At the rev-vdW-DF2 level, the band of the Hf-Cl stretch of Cl bonded to Hf (mixed with the Hf-O stretch of OH bonded to Hf and Si; the lower in wavenumber of 2 such; one mode per cell) at the reacting site after the step O-HfCl3* + MeOH → O-HfCl2(OMe)* + HCl (earlier: HfCl4 binds at O-H and loses Cl as HCl) on hydroxylated α-cristobalite SiO₂(101) (single silanols, 4.9 OH/nm²) (1.6 nm² supercell) (remark: the product may have lower forms) shows a d_avg of the bonds involved in the stretching mode of 2.393 Å.